DFT results

[MACE-MPA-0 (machine-learned potential)] GaBNP (P3m1, no. 156): softest optical mode frequency at q = 0 (negative if unstable) = 124.5 1/cm
[MACE-MPA-0 (machine-learned potential)] LaBiFe₂O₆ (R3, no. 146): softest optical mode frequency at q = 0 (negative if unstable) = 87.84 1/cm
[PBE] PtAl₃ (P4/mmm, no. 123), at the lattice parameters of CuAl₃: softest optical mode frequency at q = 0 (negative if unstable) = 89.30 1/cm
[PBEsol] ω-Ta (P6/mmm): softest optical mode frequency at q = 0 (negative if unstable) = -114.2 1/cm
[GFN1-xTB (tight binding)] InGa₂As₃ (Imm2, no. 44), uniaxial strain ∥ [001]: +4.5%: softest optical mode frequency at q = 0 (negative if unstable) = 37.35 1/cm
[SevenNet-l3i5 (machine-learned potential)] TlGaSb₂ (P4̄m2, no. 115): softest optical mode frequency at q = 0 (negative if unstable) = 30.71 1/cm
[PBE] ordered In₀.₅Ga₀.₅N (P3m1, no. 156), 6 GPa: softest optical mode frequency at q = 0 (negative if unstable) = 102.5 1/cm
[r²SCAN] ordered Cd₀.₂₅Zn₀.₇₅S₀.₅Se₀.₅ (R3m, no. 160), +2.4% (112̄0) biaxial strain: softest optical mode frequency at q = 0 (negative if unstable) = 39.66 1/cm, ε∞ (isotropic average) = 6.015, long-wavelength index of refraction (isotropic average) = 2.453
[PET-OMat-S (machine-learned potential)] ZrGeH₂ (Pmm2, no. 25) (remark: doubtful: it relaxed to a cell whose proportions differ from the given one's by over 8%): softest optical mode frequency at q = 0 (negative if unstable) = -429.3 1/cm
[SevenNet-0+D3(BJ) (machine-learned potential)] Al₂CO (P6̄m2, no. 187), 3 GPa: softest optical mode frequency at q = 0 (negative if unstable) = 276.7 1/cm
[LDA] AlAg (R3̄m, no. 166): softest optical mode frequency at q = 0 (negative if unstable) = 138.8 1/cm
[MACE-MPA-0 (machine-learned potential)] NiSi (Pmmn, no. 59) (remark: doubtful): softest optical mode frequency at q = 0 (negative if unstable) = 155.7 1/cm
[EAM (force field)] WAl (P6̄m2, no. 187) (remark: doubtful: it relaxed to a cell whose proportions differ from the given one's by over 8%): softest optical mode frequency at q = 0 (negative if unstable) = 86.45 1/cm
[SevenNet-0 (machine-learned potential)] Pb₂TiRuO₆ (I4/m, no. 87): softest optical mode frequency at q = 0 (negative if unstable) = -64.44 1/cm
[EAM (force field)] ordered W₀.₅Mo₀.₅ (Cmmm, no. 65), -1.2% (001) biaxial strain: softest optical mode frequency at q = 0 (negative if unstable) = 146.0 1/cm
[PET-OMat-S (machine-learned potential)] ordered Cs₁.₅K₀.₅AgAs (Pm, no. 6): softest optical mode frequency at q = 0 (negative if unstable) = 36.71 1/cm
[PET-OMat-S (machine-learned potential)] Ni4AgCuSn2 (R-3m): softest optical mode frequency at q = 0 (negative if unstable) = 69.75 1/cm
[PET-OMat-S+D3(BJ) (machine-learned potential)] Al2SeS (P-6m2): softest optical mode frequency at q = 0 (negative if unstable) = 25.80 1/cm
[MACE-MPA-0 (machine-learned potential)] BiSbSe₂Te, 2D form, biaxial in-plane strain ε = +1%: softest optical mode frequency at q = 0 (negative if unstable) = 42.89 1/cm
[PBE] InBSb₂ (P4̄m2, no. 115), -2% (001) biaxial strain: softest optical mode frequency at q = 0 (negative if unstable) = 41.32 1/cm
[PBEsol] wurtzite ZnO (P6₃mc, no. 186), uniaxial strain ∥ [112̄0]: +1%: softest optical mode frequency at q = 0 (negative if unstable) = 94.09 1/cm
[PBEsol] Zn₃InAlO₆ (R3m, no. 160), under uniaxial strain of +2% in the [0001] direction, other dimensions fixed: softest optical mode frequency at q = 0 (negative if unstable) = 56.01 1/cm
[PBEsol] Al₂Cu (P3̄m1, no. 164), under uniaxial strain of +1.5% in the [11̄00] direction, other dimensions fixed: softest optical mode frequency at q = 0 (negative if unstable) = 157.6 1/cm
[MACE-MPA-0 (machine-learned potential)] Pb2SeTe (P4mm), +1% uniaxial strain along [001], other dimensions held: softest optical mode frequency at q = 0 (negative if unstable) = -41.22 1/cm